Q: What does rev-vdW-DF2 give for SnHf2S5Te in P3m1?
A: The density of states within about 0.2 eV of the Fermi level is 0.369 states/eV per atom.

Q: What does revTPSS give for trigonal Sr$_3$NiBi$_2$O$_9$ in P$\bar{3}$m1?
A: The density of states within about 0.4 eV of the Fermi level is 0.115 states/eV per atom.

Q: What does PBEsol give for LiAgBa2Te2F2 in P-4m2 (on the lattice of LiAgPb2Te2F2)?
A: The mean distance to the nearest neighbour is 2.655 Å and the mean distance from the Ba site to its 4 nearest neighbours is 2.576 Å.

Task: estimate the PBEsol result for cubic Ir$_7$Hg in Fm$\bar{3}$m.
Answer: bulk modulus 338 GPa

Task: estimate the rev-vdW-DF2 result for hexagonal W$_3$TaSe$_8$ in P$\bar{6}$m2.
Answer: volume 21.0 Å³ per atom

Task: estimate the SG4 result for rhombohedral BaLa$_2$SnO$_6$ in R$\bar{3}$.
Answer: volume 16.7 Å³ per atom

Q: What does r²SCAN give for W4Cr9 in R-3m (-2.4% biaxial strain in the (0001) plane) (remark: doubtful)?
A: The energy relative to the unstrained cell is 26.28 meV/atom.

Q: What does HSE06 give for HfMoSn2Se8 in C2/m (-1.5% biaxial strain in the (010) plane)?
A: The computed band gap is 0.00 eV.

Task: estimate the PET-OMat-S (machine-learned potential) result for hexagonal YPt$_2$Si in P6$_3$/mmc.
Answer: bulk modulus 135 GPa

Task: estimate the r²SCAN result for hexagonal LaInBi$_2$ in P6/mmm (remark: doubtful).
Answer: density of states within about 0.4 eV of the Fermi level 0.254 states/eV per atom

Q: What does vdW-DF give for tetragonal NaNi$_2$AlSe$_4$ in I$\bar{4}$2m?
A: The volume is 22.5 Å³ per atom.

Q: What does LAK give for In3Ga4P6As in Cm (-0.75% biaxial strain in the (100) plane)?
A: The computed smallest direct gap is 1.949 eV.

Q: What does PBEsol give for KTlI2 in R-3m (at 8 GPa)?
A: The computed band gap is 2.15 eV.

Task: estimate the PBEsol result for tetragonal BaFeMnP$_2$ in I$\bar{4}$m2.
Answer: net magnetic moment 0.22 μB per atom

Task: estimate the MS-B86bl result for hexagonal Y$_3$Ni$_2$MnAl$_3$ in P$\bar{6}$2m (-0.75% biaxial strain parallel to (0001)).
Answer: density of states within about 0.2 eV of the Fermi level 0.653 states/eV per atom, spin polarisation near the Fermi level 17.36 % and largest spin moment on one atom 3.038 μB

Q: What does r2SCAN+rVV10 give for In7P4As3 in R3m (R3m order with 29% unlike pairs)?
A: The mean electron effective mass is 0.04 electron masses.

Task: estimate the PET-MAD-S 1.6 (machine-learned potential) result for monoclinic In$_2$GaSb$_3$ in C2/c.
Answer: formation energy 0.00 eV per atom

Q: What does r²SCAN give for tetragonal NaGaGeO$_4$ in I$\bar{4}$?
A: The computed smallest direct gap is 4.128 eV.

Task: estimate the PET-OMat-S (machine-learned potential) result for cubic NbCu$_7$ in Fm$\bar{3}$m.
Answer: bulk modulus 137 GPa

Task: estimate the PBEsol result for MgHg2Zn3Te6 in Pmm2 (remark: without LO-TO splitting).
Answer: highest zone-center phonon frequency 283 cm⁻¹

Task: estimate the r2SCAN+rVV10 result for Sc2GeO5 in C2/c.
Answer: mean electron effective mass 0.81 electron masses

Q: What does MS2 give for Ta2Ir in I4/mmm (+1% uniaxial strain along [001])?
A: The volume is 16.5 Å³ per atom.

Q: What does HSE06 give for Zr$_2$GeC MAX phase in P6$_3$/mmc (+2.25% biaxial strain parallel to (0001))?
A: The volume is 16.9 Å³ per atom.

Q: What does MS0 give for trigonal PbZn$_3$SSe$_3$ in P3m1?
A: The hole mass (harmonic mean over directions) is 0.509 m_e.